{"formula": "bare Ge(100) slab with p(2×2) dimer buckling", "case": "C atom (bonded to H, N and C; C-N 1.34 Å, C-C 1.41 Å) of intact adsorbed pyrrole, areal coverage of 0.78 per square nanometer", "xc": "PBEsol ΔSCF on r²SCAN+rVV10 geometries", "remark": "less sure, as electrons probably drifted into a level that the hole pulls down", "C 1s binding energy (referenced to the vacuum level of the adsorbate-free surface, calibrated to one measured line) [eV]": 290.31}
{"formula": "non-crystalline Zn2SiO4", "case": "reaction Si-O + CH3OH → Si-OCH3 + H-O of one molecule with one Si-O bond, at one 1.58 Å bond of the attacked SiO4 unit, selected for low transition-state energy, the leaving O bridging 1 Si and 1 Zn at an angle of 136°", "xc": "r²SCAN on r²SCAN+rVV10 geometries", "remark": "the same calculation in r2SCAN+rVV10 missed its lab check on reaction energies; a learned potential made the glass; other bonds change too; the search is unsure in glasses with a metal; the attacked bond doesn't fully break; counted from a lower form of the glass", "net reaction energy E_rxn (reference: molecule in vacuum and empty glass matrix, negative values favorable) [eV]": 0.38}
{"formula": "amorphous oxide of Ga and Zn in the atomic ratio 1:1", "case": "Zn atom (bonded to 4 O at 1.93 to 2.09 Å), no defects, quench #5", "xc": "DFT (r2SCAN)", "remark": "such values missed their lab check; a learned potential made the glass", "⁶⁷Zn NQCC (C_Q) [MHz]": 21.3, "electric field gradient asymmetry parameter": 0.35}
{"formula": "the transition state of the gas-phase protolysis Sc(MeCp)3 + CH3OH → Sc(CH3O)(MeCp)2 + MeCpH", "case": "singlet path; MeCpH: 1-methylcyclopentadiene", "xc": "ωB97X-D3(BJ)", "absolute value of the imaginary frequency [cm^-1]": 1216, "sum of Hirshfeld atomic charges Σq over the fragment from reactant 1 [e]": 0.06}
{"formula": "pristine Ru(0001)", "case": "F atom (bonded to Ti) of intact adsorbed TiF4, areal coverage of 0.99 per square nanometer", "xc": "RPBE ΔSCF on r²SCAN+rVV10 geometries", "remark": "not checked against measurements", "BE(F 1s) + Φ(adsorbate-free surface) − BE(F 1s, F bonded to Ti in TiF4 gas) [eV]": -3.89}
{"formula": "SiH3Cl* → SiH2Cl* + H* step on Co/Si-terminated CoSi(100) carrying 0.6 preadsorbed 1,4-diisopropyl-1,4-diazabutadiene (iPr-dad) ligands per nm²", "case": "1.56 nm² cell, iPr-dad: 1,4-diisopropyl-1,4-diazabutadiene", "xc": "harmonic transition-state theory on RPBE//rev-vdW-DF2", "log10 kb (s⁻¹ per site, unit coverages) at 300 °C": 9.6, "log10 γ (reaction probability per gas-phase collision with the surface, no blocking by the layer, 300 °C)": -0.1}
{"formula": "Ti2AlN", "sg": "P63/mmc", "case": "vanadium interstitial defect", "xc": "optB86b-vdW on r²SCAN geometries", "remark": "not checked against measurements", "E_sol(V) vs. bulk V [eV]": 3.17}
{"formula": "N2O* → NO* + N* on Ir(111) with 2.5 nm⁻² of preadsorbed N,N'-dimethylacetamidinate", "case": "1.61 nm² cell, Me-amd: N,N'-dimethylacetamidinate", "xc": "RPBE//rev-vdW-DF2", "remark": "the barrier may be too high, as the path starts above the reactants' lowest state; the clean surface's cell may differ in width", "change in transition-state energy from the clean surface, with both energies relative to the gas [eV]": 0.06}
{"formula": "the transition state of the gas-phase abstraction Pt(CH3)2(cod) + O → Pt(cyclo[CH2CH2CHCHCH2CHCHCH])(CH3)2 + OH", "case": "triplet path; cod: 1,5-cyclooctadiene", "xc": "ωB97X-D3(BJ)", "d(C–H) of the breaking bond [Å]": 1.31, "C-H Mayer bond order (breaking bond)": 0.55, "O-H distance (forming bond) [Å]": 1.22, "O–H Mayer bond order (forming bond)": 0.46}
{"formula": "the reaction Sc(acac)3* → Sc(acac)2* + acac* on Al/Sc-terminated Al3Sc(111) precovered with 3.4 C2H5 per nm²", "case": "2.03 nm² cell, acac: acetylacetonate", "xc": "optB88-vdW//rev-vdW-DF2", "remark": "the same calculation in rev-vdW-DF2 missed its lab check on clean surfaces' barriers; DFT didn't follow the whole path", "ETS − E(gas-phase reactant) [eV]": -1.07, "change in transition-state energy from the clean surface, with both energies relative to the gas [eV]": 1.50}
{"formula": "InAl3P4", "sg": "P-43m", "case": "Bi on Al's site, an ordered alloy", "xc": "r²SCAN with HSE06 band edges", "upper limit of the stable charge-state range [e]": 2, "lowest thermodynamically stable charge state [e]": 0.00}
{"formula": "amorphous oxide of In and Zn in the atomic ratio 1:3", "case": "O atom (bonded to 1 In and 3 Zn; 3.83 Å from the defect) at interstitial H (charge -1; as H on metal; nearest metals Zn at 1.6 Å, Zn at 1.7 Å, Zn at 2.8 Å, Zn at 3.1 Å and Zn at 3.2 Å)", "xc": "HSE06 on r²SCAN geometries", "remark": "such values missed their lab check; a learned potential made the glass; usually not the lowest form at this charge; includes a lasting rearrangement of the glass", "¹⁷O QCC (C_Q) [MHz]": -1.73}
{"formula": "amorphous Al2O3 film on amorphous SiO2", "case": "Si atom (bonded to 1 H at 1.47 Å and 3 O at 1.62 to 1.63 Å; bonded to the added H; 2.6 Å into the amorphous SiO2 from the interface) at interstitial H (charge -1; 3.8 Å into the amorphous SiO2 from the interface) in a stack", "xc": "r²SCAN ΔSCF on HSE06 geometries", "remark": "atoms' shifts narrowly missed their lab check; one small model of the interface; atoms move off their sites; the frozen core made Si's shifts 12% too large in test molecules", "silicon 2p binding energy minus its average over the interior of the amorphous SiO2 lacking the defect [eV]": -1.29}
{"formula": "α-cristobalite SiO2(101) with 4.9 single silanols per nm²", "case": "band of the bend of OH bonded to Si (mixed with the Si-O stretch of OH bonded to Si; motion of the slab's own bonds; the lower in wavenumber of 2 such; 3 modes per cell) at the reacting site after the step O-HfCl3* + glycol → O-HfCl2(OCH2CH2OH)* + HCl (earlier: HfCl4 binds at O-H and loses Cl as HCl), 1.6 nm² cell", "xc": "r²SCAN+rVV10", "remark": "such values missed their lab check in r2SCAN+rVV10; the product may have lower forms", "mean harmonic wavenumber weighted by IR intensity [cm^-1]": 869}
{"formula": "non-crystalline Zr2Al2O7", "case": "one Ar atom, min.-energy site, 1 cell, d(center–nearest atom) = 2.23 Å in pristine glass, min. contact d(Ar···O) = 2.58 Å", "xc": "r²SCAN+rVV10", "remark": "not checked against measurements; a learned potential made the glass; bonds of the glass change", "solution energy E_sol (gas-phase reference, negative = bound) [eV]": 1.29, "ZPE term in the dissolution energy [eV]": 0.04}
{"formula": "bare Rh(111)", "case": "C atom (in C5H7O2; bonded to 3 H and C; one of 2 alike) of the adsorbed product of the step Cu(acac)2 → Cu(acac)* + acac*, coverage 1.01 per nm²", "xc": "r²SCAN ΔSCF on r²SCAN+rVV10 geometries", "remark": "its lab check passed, but had no case like this; the product may have lower forms", "C 1s core-level binding energy relative to EF (calibrated against one experimental peak) [eV]": 284.04}